Within DFT-r2SCAN, HfVSb (I4/mmm) is found to have an ε1 at 633 nm of 5.0 and an absorptive part ε2 of the complex permittivity for 633 nm light of 19.
Within DFT-r2SCAN, YbGa4 (C2/m) is found to have an ε1 at 633 nm of 3.5 and an absorptive part ε2 of the complex permittivity for 633 nm light of 28.
Sc5CO5 (C2/m) was studied in DFT-r2SCAN, where its ε1 at 633 nm equals 2.8 and its absorptive part ε2 of the complex permittivity for 633 nm light equals 1.1.
HfWCr (Imma) was studied in DFT-r2SCAN, where its ε1 at 633 nm equals 1.9 and its absorptive part ε2 of the complex permittivity for 633 nm light equals 39.